DFT results

| crystal | symmetry | measured | theory | result |
|---|---|---|---|---|
| Gd3CHSe2 | R3m | - | PBE | density 7.83 g/cm³; energy above competing phases 19 meV/atom; cohesive energy 5.02 eV/atom |
| elpasolite K2LiGaF6 | Fm-3m | - | PBE | volume 13.3 Å³/atom |
| NiWTe | P21/m | - | PBE | formation energy 0.01 eV/atom |
| BaZrF6 | P63/m | - | r²SCAN+rVV10 | formation energy -4.10 eV/atom |
| Ba2PbWO6 | C2/m | - | HSE06 | volume 16.1 Å³/atom |
| GdMg5Rh4 | P4/m | - | r2SCAN | formation energy -0.50 eV/atom |
| LiBaLaBeO4 | Cmc21 | - | PBE | magnetic moment 0.00 μB/atom |
| (NO2)OsF6 | Cmmm | - | r²SCAN+rVV10 | magnetic moment 0.00 μB/atom |
| Y2Hf5O13 | P1 | - | PBE | magnetic moment 0.00 μB/atom |
| C11b NbSi2 | - | NbSi2 (P6222): formation enthalpy -134.2 kJ/mol | r2SCAN | formation energy -0.42 eV/atom |
| Ni2ZrSb | P63/mmc | - | r2SCAN | density 8.68 g/cm³; cohesive energy 4.97 eV/atom; states at Fermi level 0.71 per eV per atom |
| RbCo2TeO6 | Ama2 | - | r²SCAN+rVV10 | bulk modulus 66 GPa |